Computed values

| crystal | symmetry | case | theory | result |
|---|---|---|---|---|
| Li3Bi intermetallic | Fm-3m, no. 225 | under 2 GPa | DFT (PBEsol) | electron effective mass 0.36 m_e |
| Sb2AlFeO6 | Pmm2, no. 25 | cell parameters taken from Sb2RuFeO6 | LAK | theoretical band gap 1.2 eV |